At the HSE level, a Ga dangling bond (backed by three N) with added H near the interface of SiO2 on the polar faces of Al0.25Ga0.75N (in Al0.25Ga0.75N, 0.5 Å from the metal-polar Al0.25Ga0.75N(0001)/SiO2 interface (no. 1)) (remark: one site in one model; a lower structure may be missing; not checked against measurements) shows a binding energy (positive if bound) relative to interstitial H 4.8 Å into the Al0.25Ga0.75N (Fermi level at the CBM of Al0.25Ga0.75N) of 2.10 eV.